{"formula": "Zn2Rh4HfMg", "sg": "No. 123", "xc": "DFT (PBEsol)", "min. optical phonon freq. at Γ (imag. as negative) [1/cm]": 88.84, "phonon-limited basal-plane resistivity at 300 K [μΩ·cm]": 9.032, "e-ph resistivity at 300 K (I ∥ c) [μΩ·cm]": 9.276, "e-ph coupling constant": 0.169, "electron mean free path at 300 K [nm]": 15.51}
{"formula": "Mo2Ni", "sg": "I4/mcm", "xc": "BEEF-vdW", "average volume per atom [A^3/atom]": 14.3}
{"formula": "C5P4", "sg": "No. 161", "case": "1.5 GPa", "xc": "HSE06+D3(BJ)", "calculated direct band gap [eV]": 2.974}
{"formula": "ScRbGeBr2Cl4", "sg": "No. 5", "xc": "HSE06 hybrid DFT", "calculated E_gap [eV]": 4.16}
{"formula": "ScLaS2", "sg": "No. 123", "xc": "HSE06 hybrid DFT", "average volume per atom [A^3/atom]": 21.9}
{"formula": "Zn4MgS3Se2", "sg": "No. 160", "case": "+2.4% [1-100] uniaxial strain", "xc": "DFT (PBEsol)", "lattice parameter c [Å]": 47.73, "ρ_calc [g/cm^3]": 4.208, "mean distance to the closest neighbouring atom [Å]": 2.371, "minimum distance from Mg to its nearest neighbors [Å]": 2.417, "distance from Mg to its farthest first-shell neighbor [Å]": 2.454, "average strain perpendicular to the loading direction [%]": -0.714}
{"formula": "ZnPt2ScLa", "sg": "No. 119", "case": "(001)-plane biaxial strain: -3%", "xc": "r²SCAN+SOC", "near-Fermi-level density of states (DOS, window half-width ≈ 0.2 eV) [states/eV per atom]": 0.579, "E(ε) − E(0) [meV per atom]": 16.23, "mean in-plane normal stress in the tension-positive convention [GPa]": -4.504}
{"formula": "MgRbSbBr6", "sg": "No. 149", "xc": "r²SCAN-L", "remark": "doubtful", "effective mass of electrons [m_e]": 1.29}
{"formula": "AlB2N3", "sg": "Cmc21", "case": "at 12 GPa", "xc": "GW (G0W0@r²SCAN)", "calculated direct band gap [eV]": 6.639}
{"formula": "NiAgP", "sg": "No. 216", "case": "fixed CuNiP cell", "xc": "HSE06 hybrid DFT", "near-Fermi-level density of states (DOS, window half-width ≈ 0.2 eV) [states/eV per atom]": 0.384, "largest local magnetic moment (spin contribution) [μB]": 0.051}
{"formula": "CuPtPS2", "sg": "No. 36", "xc": "mTASK", "harmonic mean of the directional hole effective masses [m_e]": 0.470}
{"formula": "NiPtCo", "sg": "No. 44", "xc": "OFR2", "near-Fermi-level density of states (DOS, window half-width ≈ 0.2 eV) [states/eV per atom]": 0.870, "average Fermi velocity [10⁵ m/s]": 3.365, "spin polarization near the Fermi level [%]": -59.65, "largest local magnetic moment (spin contribution) [μB]": 1.871}
{"formula": "As2SSe2", "sg": "No. 166", "xc": "rev-vdW-DF2", "bulk elastic modulus [GPa]": 40}
{"formula": "BaGa4Ge3", "sg": "P4/mmm", "xc": "PET-OMat-S (machine-learned potential)", "Voigt–Reuss–Hill shear modulus [GPa]": 14.36, "polycrystalline Young's modulus (Hill) [GPa]": 38.89, "C11 [GPa]": 65.94, "C12 [GPa]": 42.67, "C13 [GPa]": 27.74, "C33 [GPa]": 73.02}
{"formula": "W2Mo3", "sg": "I4/mmm", "xc": "HSE06 hybrid DFT", "average volume per atom [A^3/atom]": 15.6}
{"formula": "Pd5YSb", "sg": "No. 123", "xc": "v2-sregTM", "near-Fermi-level density of states (DOS, window half-width ≈ 0.2 eV) [states/eV per atom]": 0.235}